First-principles data

luzonite Ga3AlAs4, Ta_i center, an ordered alloy by r2SCAN (remark: the spin is unsure; a lower state may be missing) → number of unpaired electrons (q = +2) 3, number of unpaired electrons (q = +1) 2, number of unpaired electrons (q = 0) 1, number of unpaired electrons (q = -1) 0.0, μ_Ta in the PAW sphere at defect charge state q = +2 1.46 μ_B, μ_Ta in the PAW sphere at defect charge state q = +1 1.00 μ_B
gaseous Hf(OiPr)4, name: tetraisopropoxohafnium by G0W0@ωB97X-D3(BJ)//ωB97X-D3(BJ) (remark: not checked against measurements) → electron binding energy of occupied level 13, numbered downward from the highest with degenerate levels taken together 19.2 eV, electron binding energy of occupied level 14, numbered downward from the highest with degenerate levels taken together 22.3 eV, electron binding energy of occupied level 15, numbered downward from the highest with degenerate levels taken together 24.1 eV, electron binding energy of occupied level 16, numbered downward from the highest with degenerate levels taken together 29.7 eV
amorphous 3:2:1 indium-gallium-zinc oxide, O atom (bonded to 2 In, 1 Ga and 1 Zn; 2.74 Å from the defect) at interstitial H (charge -1; as a hydroxyl; nearest metals Zn at 2.2 Å, Zn at 2.4 Å, Zn at 2.5 Å, In at 3.0 Å and In at 3.1 Å) by LAK on r²SCAN geometries (remark: such values missed their lab check; a learned potential made the glass; the structure isn't a minimum in HSE06; it may ionize in a larger cell; metals trap two of the electrons, and in HSE06 such forms are almost never as stable as charge +1) → ¹⁷O quadrupole coupling C_Q (eQV_zz/h) 3.66 MHz
α-Al2O3, Ga_Al-C_O pair, charge +3, spin 1/2, about C1 symmetry, nucleus: C with 2 O at 1.40 to 1.42 Å, 1 Ga at 2.12 Å and 1 Al at 2.16 Å, part of the defect and with the most spin by r²SCAN on HSE06 geometries → integrated spin magnetization in the atom's Voronoi volume 0.584 electrons
the reaction AlH(Cp)* → AlH* + (Cp)* on Al-terminated Ni2Al3(10-11) by r²SCAN+rVV10//rev-vdW-DF2 (remark: this method puts whole depositions too far uphill) → surface reaction energy ΔE, each adsorbate in its own cell -0.59 eV
H diffusion toward the bulk at the Ru(10-10) surface, the most weakly bound atom of an adsorbed layer of 10.1 H atoms/nm² (7 per cell), with the others left on the surface, from its most stable site up to 2.15 Å deep to that 2.15 to 4.3 Å deep, no tunneling by RPBE + harmonic transition-state theory on rescaled rev-vdW-DF2 geometries and vibrations (remark: not checked against measurements; the saddle leads to a state with another adatom moved) → log₁₀ k (T = 200 °C, k in s⁻¹) 5.6, log₁₀ k (T = 300 °C, k in s⁻¹) 6.9, log₁₀ k (T = 400 °C, k in s⁻¹) 7.8
amorphous GaZnO_x (Ga/Zn = 2/1), O atom (bonded to 2 Ga and 2 Zn at 1.85 to 2.23 Å), defect-free, quenched sample 3 by LAK on r²SCAN geometries (remark: such values missed their lab check; a learned potential made the glass) → ¹⁷O quadrupole coupling C_Q (eQV_zz/h) -3.77 MHz
near-interface oxygen vacancy in a-SiO2/a-InGaZnO4, structural model 2, 1.8 Å into the amorphous SiO2 from interface 1, total charge 0, reaction: among the atoms of Si-Si + NH3, a step that breaks Si-H and N-H and forms Si-H and N-H by HISS (remark: one path at one site in one model; only one step of a longer route, starting from an intermediate; not checked against measurements) → ΔE_rxn 0.00 eV
rutile GeO2 (P4_2/mnm), Ag_Ge center, charge -1, spin 1, about D2h symmetry, nucleus: Ge with 6 O at 1.82 to 1.92 Å, 3.46 Å from the atom with the most spin, mean of 4 alike by r²SCAN on HSE06 geometries (remark: the isotropic part lacks core polarization) → ⁷³Ge isotropic HF parameter a -1.91 MHz, ⁷³Ge anisotropic hf coupling A_aniso (A∥ = A_iso + 2A_aniso) -0.19 MHz
Rh(acac)3 adsorbed on Rh(211) precovered with 0.6 CH3 per nm², 1.78 nm² cell, acac: acetylacetonate by r²SCAN+rVV10//rev-vdW-DF2 (remark: the same calculation in rev-vdW-DF2 missed its lab check on clean surfaces; the slab's lower magnetic state isn't used) → adsorption energy ΔE_ads (exothermic negative) -3.48 eV, change in adsorption energy relative to the clean surface (positive = weaker binding) 0.00 eV
the aqueous cleavage of the In-As bond of In(OH)2(H2O)-AsH2 (a cluster model of InAs) by OH⁻, 1 further explicit water, etchant at 1 mol/L, hydrolysis by ωB97M-V/SMD//B3LYP-D4 (remark: this method missed its lab check; the metal has fewer neighbors than in many solids, so may react far more easily than its film; the metal may hold too few waters; with so few waters the barrier may be far off; ωB97M-V's barriers on metals are below measured ones) → electronic part (gas phase) of the Gibbs activation barrier at 25 °C 144.8 kJ/mol, implicit solvation contribution to the free energy barrier at 25 °C -10.2 kJ/mol, ZPE correction to the activation free energy at 25 °C -22.1 kJ/mol, ΔH‡_thermal (25 °C, excl. ZPE) 3.3 kJ/mol, −TΔS contribution to ΔG‡ at 25 °C -8.4 kJ/mol
InP, In_P center, charge 0, spin 1, about C3v symmetry, nucleus: In with 3 P at 2.53 to 2.56 Å and 1 In at 2.79 Å, 2.79 Å from the atom with the most spin, mean of 3 alike by PBEsol on HSE06 geometries → integrated spin magnetization in the atom's Voronoi volume 0.173 electrons